First-principles data

At the r2SCAN level, ZnCuPtBa (R3m) shows a room-temperature resistivity of 24.8 uOhm cm. At the MACE-MPA-0 (machine-learned potential) level, Ni4Nb (I4/m) shows a heat of formation of -0.22 eV/atom. According to HSE06+BSE, 2H-SiC has a 589 nm refractive index with excitonic contributions included of 2.731. Measurements on SiC (P63mc) find a refractive index of 2.6686 (2H, at 500 nm). According to LDA, FeK2GeTe4 (I-42m) has a total magnetic moment per atom of 0.50 μB per atom.